tetragonal ordered In0.4Ga0.6As (I-4m2) by AM05 (remark: doubtful: it includes the strain energy of another functional's geometry) => formation enthalpy -0.28 eV per atom
rhombohedral YAuO2 (R-3m) by MACE-MPA-0 (machine-learned potential) => formation enthalpy -2.36 eV per atom
cubic PdBi2 (Pa-3) by r²SCAN => formation enthalpy -0.19 eV per atom
rhombohedral RbK4AuSb2 (R-3m) by MS1 => formation enthalpy -0.51 eV per atom
cubic Cu6SiO8 (F-43m) by MS-B86bl => formation enthalpy -0.50 eV per atom
tetragonal NaBaZr2O6 (P4/mmm) by BEEF-vdW => formation enthalpy -2.91 eV per atom
tetragonal In4P2BiSb (P-4m2) by GGA-PBEsol => formation enthalpy -0.04 eV per atom
monoclinic Ag2HgGeS2Se2 (C2) by r²SCAN => formation enthalpy -0.28 eV per atom
tetragonal ordered Hg0.2Zn0.8S0.2Se0.8 (I-4m2) by r²SCAN => formation enthalpy -0.74 eV per atom
LiNbOsSn (F-43m) by r²SCAN => formation enthalpy -0.39 eV per atom
Y2Sc2As3S (Cmmm) by LDA (remark: doubtful: it includes the strain energy of another functional's geometry) => formation enthalpy -1.73 eV per atom
orthorhombic PtNiCuAl3 (Amm2) by r²SCAN => formation enthalpy -0.53 eV per atom
hexagonal LaAgO2 (P6_3/mmc) by SevenNet-0 (machine-learned potential) => formation enthalpy -2.24 eV per atom
Mg3BeS4 (R-3m) by GGA-PBEsol => formation enthalpy -1.23 eV per atom
tetragonal MgYScCo2 (I-4m2) by SevenNet-0 (machine-learned potential) => formation enthalpy -0.16 eV per atom
monoclinic SrSe4 (C2/c) by r²SCAN => formation enthalpy -0.80 eV per atom
hexagonal TaC2 (P6/mmm) by rev-vdW-DF2 => formation enthalpy 1.31 eV per atom
InSn2 (I4/mmm) by HSE06 (remark: doubtful: it includes the strain energy of another functional's geometry) => formation enthalpy 0.12 eV per atom
PbSnSSe (R3m) by GGA-PBEsol => formation enthalpy -0.50 eV per atom
tetragonal NaGa4 (I4/mmm) by LDA => formation enthalpy -0.15 eV per atom
tetragonal Ba2CoAgC (P4/mmm) by vdW-DF2 => formation enthalpy -0.21 eV per atom
rhombohedral Zn7S4Se3 (R3m) by PET-OMat-S (machine-learned potential) => formation enthalpy -0.76 eV per atom
trigonal Pb3Sn3S2Se4 (P-3m1) by r²SCAN => formation enthalpy -0.55 eV per atom
ZnPd3Cu4 (Im-3m) by GGA-PBEsol => formation enthalpy -0.15 eV per atom
ZrSn2CuN (P4/mmm) by PET-OMAD-S (machine-learned potential) => formation enthalpy 0.04 eV per atom
rhombohedral Cs2KInCl6 (R-3) by r²SCAN+D3(BJ) (remark: doubtful: it includes the strain energy of another functional's geometry) => formation enthalpy -2.06 eV per atom
In3AlN2P2 (Cm) by SCAN+rVV10 (remark: doubtful: it includes the strain energy of another functional's geometry) => formation enthalpy -0.29 eV per atom
orthorhombic ordered Cd0.75Hg0.25S0.75Se0.25 (Amm2) by r²SCAN+SOC => formation enthalpy -0.66 eV per atom
cubic Pd3RuSi8 (Pm-3m) by HSE06 => formation enthalpy -0.33 eV per atom
rhombohedral InGa4N4Sb (R3m) by vdW-DF3-opt2 (remark: doubtful: it includes the strain energy of another functional's geometry) => formation enthalpy -0.37 eV per atom
HgZn7S6Se2 (P3m1) by HSE06 (remark: doubtful: it includes the strain energy of another functional's geometry) => formation enthalpy -0.84 eV per atom
Y2SbSe (P4/mmm) by MS-B86bl => formation enthalpy -1.51 eV per atom